DFT results

monoclinic zirconia, complex formed by Ga incorporated on the Zr sublattice and Ta incorporated on the Zr sublattice, charge -1, spin 1/2, about C1 symmetry, nucleus: Zr with 7 O at 2.06 to 2.33 Å, 3.27 Å from the atom with the most spin by DD-PBE0 on HSE06 geometries (remark: hardly checked against measurements for such a metal; the isotropic part is numerically unsure by about 3 MHz; the isotropic part lacks core polarization) => isotropic ⁹¹Zr hyperfine coupling a 14.5 MHz